[derived from r²SCAN and from diffusion Monte Carlo on cohesion (with LDA's fixed nodes)] monoclinic B2MgO4 (C2/c): cohesive energy per volume by diffusion Monte Carlo = 0.699 eV/Å³